DFT results

With Meep, on r2SCAN with the gap of HSE06, we obtain for Sr₂GaGeN (P2₁/m, No. 11) a wire-grid extinction ratio at 248 nm of 27.2 dB and a wire-grid transmittance at 248 nm of 44 %.
With Meep, on r2SCAN with the gap of HSE06, we obtain for rhombohedral Al₄C₃ a wire-grid extinction ratio at 248 nm of 19.2 dB and a wire-grid transmittance at 248 nm of 17 %.
With Meep, on r2SCAN+rVV10, we obtain for ThSbTe (P4/nmm, No. 129) a wire-grid extinction ratio at 248 nm of 31.5 dB and a wire-grid transmittance at 248 nm of 47 %.
Calculations on NdCu3Ga4O12 (Im-3) with Meep, on r2SCAN+U with the gap of HSE06 yield a wire-grid extinction ratio at 248 nm of 13.2 dB and a wire-grid transmittance at 248 nm of 50 %.
Calculations on Pd₃S₂ (R32, No. 155) with Meep, on r2SCAN yield a wire-grid extinction ratio at 248 nm of 17.1 dB and a wire-grid transmittance at 248 nm of 49 %.
Calculations on Sr2NiIrO6 (I4/m) with Meep, on r2SCAN with the gap of HSE06 yield a wire-grid extinction ratio at 248 nm of 8.0 dB and a wire-grid transmittance at 248 nm of 56 %.
With Meep, on r2SCAN+rVV10 with the gap of HSE06, we obtain for Pb₂VO₂(SeO₃)₂Cl (P2₁, No. 4) a wire-grid extinction ratio at 248 nm of 10.2 dB and a wire-grid transmittance at 248 nm of 69 %.
Calculations on NaCuNiSnO4 (P2/m) with Meep, on r2SCAN with the gap of HSE06 yield a wire-grid extinction ratio at 248 nm of 21.0 dB and a wire-grid transmittance at 248 nm of 52 %.
With Meep, on r2SCAN with the gap of HSE06, we obtain for BaBi₂Nb₂O₉ (Fmm2, No. 42) a wire-grid extinction ratio at 248 nm of 6.2 dB and a wire-grid transmittance at 248 nm of 76 %.
Calculations on Fe₁₃Ti₇O₃₀ (P1, No. 1) (gap: HSE06, wavelength: 248, period: 100, width: 30, height: 150) with Meep, on r2SCAN+U with the gap of HSE06 yield a wire-grid extinction ratio at 248 nm of 23.3 dB and a wire-grid transmittance at 248 nm of 50 %.
With Meep, on r2SCAN+rVV10, we obtain for ScSbSe₂ (R3̄m, No. 166) a wire-grid extinction ratio at 248 nm of 23.9 dB and a wire-grid transmittance at 248 nm of 44 %.
Calculations on Sc₈As₄S₃ (C2/m, No. 12) with Meep, on r2SCAN yield a wire-grid extinction ratio at 248 nm of 30.3 dB and a wire-grid transmittance at 248 nm of 44 %.
Calculations on Pr2CuFeO6 (P21/c) with Meep, on r2SCAN+U with the gap of HSE06 yield a wire-grid extinction ratio at 248 nm of 17.4 dB and a wire-grid transmittance at 248 nm of 56 %.
With Meep, on r2SCAN, we obtain for V6MnGa (Pm-3) a wire-grid extinction ratio at 248 nm of 28.5 dB and a wire-grid transmittance at 248 nm of 56 %.
Calculations on LiCrMo₂O₈ (P1̄, No. 2) with Meep, on r2SCAN+U with the gap of HSE06 yield a wire-grid extinction ratio at 248 nm of 7.8 dB and a wire-grid transmittance at 248 nm of 76 %.
With Meep, on r2SCAN with the gap of HSE06, we obtain for LiBC (I4/mcm) a wire-grid extinction ratio at 248 nm of 5.2 dB and a wire-grid transmittance at 248 nm of 47 %.